{"formula": "RhCl(PF3)* dissociation to Rh(PF3)* + Cl* on the RhAl(110) surface exposing both Al and Rh", "xc": "optB88-vdW//rev-vdW-DF2", "remark": "this method puts whole depositions too far uphill", "surface reaction energy ΔE, each adsorbate in its own cell [eV]": 0.15}
{"formula": "gas-phase dissociative electron attachment e⁻ + Ta(NtBu)(NMe2) → Ta(NMe2)⁻ + NtBu", "xc": "PBE0-D3(BJ)//ωB97X-D3(BJ)", "remark": "not checked against measurements", "0 K thermochemical threshold energy [eV]": 5.53}
{"formula": "amorphous WO3 with 4.1 OH per nm² (a model of tungsten's native oxide)", "case": "reaction O-H* + Ru(tmm)(CO)3 → O-Ru(CO)3(tmm·H)* (Ru(tmm)(CO)3 = tricarbonyl(trimethylenemethane)ruthenium) at a full inhibitor layer of acetic acid (bound by AcOH + OH* → C2H3O2* + H2O; 3.4 per nm²), less one molecule per cell,, 1.46 nm² cell", "xc": "rev-vdW-DF2//r²SCAN+rVV10", "remark": "not checked against measurements; from a constrained structure, not a true saddle; one patch of a glass that a learned potential made", "apparent activation energy relative to the separated reactants [eV]": 0.38, "energy barrier with respect to the adsorbed state [eV]": 1.03, "change in transition-state energy due to the inhibitor (inhibited − uninhibited, most favorable site on each) [eV]": 0.03}
{"formula": "isolated slab with 8 metal-atom layers built from bulk P42/nmc ZrO2 in the (112) orientation", "case": "indexed on a 3.6 × 3.6 × 5.2 Å cell, with 3 H2O taken up on each face per 37 Å² cell", "xc": "PBEsol on r²SCAN+rVV10 geometries", "remark": "not checked against measurements; it may have no barrier to the lower form; only metastable", "ΔE vs. bulk m-phase (P21/c) and free H2O at 0 K [meV per cation]": -1.1}
{"formula": "GaN(10-10)-supported Sn_3 cluster (bare support)", "case": "lowest form found, unreacted with the surface", "xc": "PBEsol", "remark": "the same calculation in r2SCAN+rVV10 missed its lab check; the program warned about an electronic state", "E_b/n relative to isolated gas-phase atoms (positive = bound) [eV]": 3.45}
{"formula": "gaseous NbFCl3⁻", "case": "triplet, anion of: trichlorofluoroniobium", "xc": "ωB97X-D3(BJ)", "Hirshfeld charge of the niobium atom [e]": 0.50, "Hirshfeld charge of the fluorine atom [e]": -0.35, "net charge on each Cl atom from Hirshfeld population analysis [e]": -0.39, "Hirshfeld spin density on Nb": 1.64, "Hirshfeld spin density on F": 0.06, "Hirshfeld N_α − N_β for each Cl atom": 0.10}
{"formula": "Al(C2H5)Br2* on Al-terminated Al3Ta(110)", "xc": "RPBE//rev-vdW-DF2", "remark": "the same calculation in rev-vdW-DF2 missed its lab check", "E_ads (negative if bound) [eV]": -1.17, "formation energy referenced to solid Al and gas-phase HBr, CH4 and H2 [eV]": -1.67}
{"formula": "Mo(110) with 3.6 Br per nm² on its terrace", "case": "etch step *MoBr3 + *Br → MoBr4(g) (the Mo is an adatom, and takes Br from the terrace), 1.12 nm² cell", "xc": "rev-vdW-DF2//r²SCAN+rVV10", "remark": "not checked against measurements; the open-shell product is less sure", "E_a,overall (largest rise from any state to a later one, incl. desorption) [eV]": 6.37}
{"formula": "the aqueous cleavage of the Si-Si bond of SiH2(OH)-Si(SiH3)2GeH3 (a cluster model of SiGe) by F⁻", "case": "3 further explicit waters, etchant at 1 mol/L, associative path", "xc": "LC-ωPBE-D3(BJ)/SMD//B3LYP-D4", "remark": "this method missed its lab check", "G(reactant complex) − G(separated reactants) at 25 °C [kJ mol⁻¹]": 21.6, "ΔG‡(TS1) vs. separated reactants (Si–F formation, 25 °C) [kJ mol⁻¹]": 44.3, "ΔG(INT1, adduct) at 25 °C relative to separated reactants [kJ mol⁻¹]": 38.6, "Gibbs free energy of the second intermediate (bond cleaved, new group on the central atom) relative to the separated reactants at 25 °C [kJ mol⁻¹]": 44.4, "Gibbs free energy of TS3 (H transfer) relative to the separated reactants at 25 °C [kJ mol⁻¹]": 48.5, "Gibbs free energy of the product complex relative to the separated reactants at 25 °C [kJ mol⁻¹]": -30.1}
{"formula": "CaAu2Si2", "sg": "I4/mmm, No. 139", "case": "r2SCAN structure", "xc": "r²SCAN + SOC + Boltzmann transport with a constant mean free path", "remark": "not checked against measurements", "transverse orbital magnetoresistance ratio averaged over three axes for field times mean free path of 100 T nm [%]": 0.40, "transverse orbital magnetoresistance ratio averaged over three axes for field times mean free path of 1000 T nm [%]": 18, "longitudinal orbital magnetoresistance Δρ/ρ at Bℓ = 100 T nm, averaged over three axes [%]": 0.19, "longitudinal orbital magnetoresistance Δρ/ρ at Bℓ = 1000 T nm, averaged over three axes [%]": 10}
{"formula": "gas-phase electron-impact dissociative ionization Sn(O2CH) + e⁻ → Sn⁺ + O2CH + 2e⁻", "xc": "PBE0-D3(BJ)//ωB97X-D3(BJ)", "remark": "not checked against measurements", "0 K thermochemical threshold energy [eV]": 11.14}
{"formula": "anatase TiO2 with 2 Ga for Ti and 2 Ta for Ti in 8 formula units", "case": "lowest arrangement found, stress-free, space group C2/m, the ideal anatase cell's axes a ≤ b", "xc": "r²SCAN+rVV10", "remark": "not checked against measurements", "unit cell parameter a [Å]": 3.778, "lattice constant b [Å]": 3.797, "c lattice parameter [Å]": 9.773, "V_f.u. [Å³]": 35.04, "largest departure of a unit-cell angle from 90° [deg]": 0.1}
{"formula": "low quartz (SiO2)", "case": "point defect Cu_Si, charge -2, spin 1/2, about C2 symmetry, nucleus: O with 1 Si at 1.55 Å and 1 Cu at 1.87 Å, 1.87 Å from the atom with the most spin, mean of 2 alike", "xc": "r²SCAN on HSE06 geometries", "remark": "in a test radical the isotropic part was over 25% off the all-electron value", "isotropic hyperfine parameter a for ¹⁷O [MHz]": -24.4, "b(¹⁷O) in A∥ = a + 2b [MHz]": -11.0}
{"formula": "clean (110)-oriented RuAl surface", "case": "Al atom (bonded to 2 C and Cl, and to 2 Ru and Al of the surface) of intact adsorbed AlMe2Cl, coverage 1.00 per nm²", "xc": "r²SCAN ΔSCF on r²SCAN+rVV10 geometries", "remark": "its lab check passed, but had no case like this; at best metastable, as a reacted form is lower", "ΔE_B(Al 2p3/2) relative to the substrate line [eV]": 1.32, "initial-state contribution to the substrate-referenced aluminum 2p3/2 binding-energy shift [eV]": 0.81, "final-state component of the Al 2p3/2 CLS (referenced to the substrate line) [eV]": 0.51}
{"formula": "Mo/Au(100) (single adatom)", "xc": "transition-state theory on r²SCAN+rVV10", "remark": "this method missed its lab check on barriers; the adatom is metastable, as it's lower once it enters or rearranges the surface; functionals disagree on its spin", "hop frequency per pathway in the easiest direction at 25 °C [s⁻¹]": 0.66, "hop frequency per pathway in the easiest direction at 100 °C [s⁻¹]": 230, "hop frequency per pathway in the easiest direction at 250 °C [s⁻¹]": 190000, "hop frequency per pathway in the easiest direction at 400 °C [s⁻¹]": 7.8e+06}
{"formula": "the gas-phase dissociative electron attachment e⁻ + WMe5 → WMe4⁻ + CH3", "xc": "PBE0-D3(BJ)//ωB97X-D3(BJ)", "remark": "not checked against measurements", "0 K thermochemical threshold energy [eV]": 1.71}